First-principles data

HSE06 ΔSCF on r2SCAN+rVV10 geometries predicts that a Cl atom (in Cl2Ga; bonded to Ga) of the adsorbed product of the step O-H* + GaCl3 → O-GaCl2* + HCl on hydroxylated wurtzite ZnO(0001), with 5.6 bridging OH per nm² (coverage 0.92 per nm²) (remark: its lab check passed, but had no case like this; the slab has an unscreened polarization field; the slab's own field lowers the top's lines by roughly 0.2 eV against the substrate's; the product may have lower forms) has a core-level Cl 2p3/2 binding energy (from the vacuum level of the adsorbate-free surface, calibrated to one measured line) of 202.49 eV. r2SCAN ΔSCF on r2SCAN+rVV10 geometries predicts that a Cl atom (in Cl3Si; bonded to Si; one of 3 alike) of the adsorbed product of the step SiCl3* → SiCl2* + Cl* (earlier: Si2Cl6 dissociates at its bond to SiCl3; SiCl3 = trichlorosilyl) on bare Si(100), with buckled dimers (p(2×2)) (coverage 0.85 per nm²) (remark: its lab check passed, but had no case like this; the product may have lower forms) has a core-level Cl 2p3/2 binding energy (from the vacuum level of the adsorbate-free surface, calibrated to one measured line) of 204.70 eV. r2SCAN ΔSCF on r2SCAN+rVV10 geometries predicts that a Cl atom (bonded to Si; Cl-Si 2.03 Å; one of 2 alike) of intact adsorbed Si2Cl6 on clean m-HfO2(001) (at a coverage of 0.95/nm²) (remark: its lab check passed, but had no case like this; the surface is metastable, as it has a lower form; at best metastable, as a reacted form is lower) has a core-level Cl 2p3/2 binding energy (from the vacuum level of the adsorbate-free surface, calibrated to one measured line) of 204.91 eV. r2SCAN ΔSCF on r2SCAN+rVV10 geometries gives a Cl atom (no bond to the surface; accepting 3 H bonds from O) of reacted SiH2Cl2 (split into ClH2Si (on O) and Cl (with no bond to the surface)) on AlN(0001) with 75% OH and 25% H2O on the top-layer Al sites (at a coverage of 1.00/nm²) (remark: its lab check passed, but had no case like this; the slab has an unscreened polarization field; the surface is metastable, as it has a lower form; the slab's own field lowers the top's lines by roughly 0.55 eV against the substrate's; other products may be lower) a core-level Cl 2p3/2 binding energy (from the vacuum level of the adsorbate-free surface, calibrated to one measured line) of 202.33 eV. HSE06 ΔSCF on r2SCAN+rVV10 geometries gives a Cl atom (in ClHSi; bonded to Si; accepting an H bond from O) of the adsorbed product of the step O-H* + O-SiHCl2* → (O)2SiHCl* + HCl (earlier: SiHCl3 binds at O-H and loses Cl as HCl) on hydroxylated α-Al2O3(0001), with 15.3 bridging OH per nm² (coverage 0.73 per nm²) (remark: its lab check passed, but had no case like this; the product may have lower forms) a core-level Cl 2p3/2 binding energy (from the vacuum level of the adsorbate-free surface, calibrated to one measured line) of 203.03 eV. r2SCAN ΔSCF on r2SCAN+rVV10 geometries predicts that a Cl atom (bonded to Si, and to In of the surface) of intact adsorbed SiMe3Cl on clean (110)-oriented InP surface (at a coverage of 0.68/nm²) (remark: its lab check passed, but had no case like this) has a core-level Cl 2p3/2 binding energy (from the vacuum level of the adsorbate-free surface, calibrated to one measured line) of 204.91 eV. PBEsol ΔSCF on r2SCAN+rVV10 geometries predicts that a Cl atom (bonded to Si) of intact adsorbed SiCl3 on bare Cu(111) surface (at a coverage of 1.14/nm²) (remark: its lab check passed, but had no case like this) has a core-level Cl 2p3/2 binding energy (from the Fermi level, calibrated to one measured line) of 199.02 eV. PBEsol ΔSCF on r2SCAN+rVV10 geometries gives a Cl atom (bonded to Ge) of intact adsorbed GeCl4 on pristine (010) facet of Pnma NiSi (smallest lattice constant b) (at a coverage of 0.89/nm²) (remark: its lab check passed, but had no case like this; the thin slab distorts; the surface is metastable, as it has a lower form; partly dissociated, with a bond stretched by over 18%; at best metastable, as a reacted form is lower; a charge-transfer final state, so the main line may lie higher) a core-level Cl 2p3/2 binding energy (from the Fermi level, calibrated to one measured line) of 198.64 eV. RPBE ΔSCF on r2SCAN+rVV10 geometries predicts that a Cl atom (bonded to W) of intact adsorbed WCl5 on bare Mo(110) surface (at a coverage of 0.89/nm²) (remark: its lab check passed, but had no case like this; at best metastable, as a reacted form is lower; a charge-transfer final state, so the main line may lie higher) has a core-level Cl 2p3/2 binding energy (from the Fermi level, calibrated to one measured line) of 197.40 eV. r2SCAN ΔSCF on r2SCAN+rVV10 geometries predicts that a Cl atom (in Cl4Si2; bonded to Si; one of 4 alike) of reacted Si2Cl6 (split into Cl4Si2 (on O) and 2 × Cl (on Ga)) on bare β-Ga2O3(010) (coverage 0.73 per nm²) (remark: its lab check passed, but had no case like this; the surface is metastable, as it has a lower form; other products may be lower) has a core-level Cl 2p3/2 binding energy (from the vacuum level of the adsorbate-free surface, calibrated to one measured line) of 204.99 eV. PBEsol ΔSCF on r2SCAN+rVV10 geometries predicts that a Cl atom (bonded to Hf, and to Zn of the surface; one of 2 alike) of intact adsorbed HfCl4 on bare zinc-blende ZnS(110) (coverage 0.82 per nm²) (remark: its lab check passed, but had no case like this) has a core-level Cl 2p3/2 binding energy (from the vacuum level of the adsorbate-free surface, calibrated to one measured line) of 204.34 eV. PBEsol ΔSCF on r2SCAN+rVV10 geometries gives a Cl atom (bonded to Al; accepting an H bond from O; one of 3 alike) of intact adsorbed AlCl3 on surface-hydroxylated anatase TiO2(001) (4.7 OH_t/nm²) (at a coverage of 0.78/nm²) (remark: its lab check passed, but had no case like this; the real surface's full reconstruction is left out) a core-level Cl 2p3/2 binding energy (from the vacuum level of the adsorbate-free surface, calibrated to one measured line) of 204.39 eV.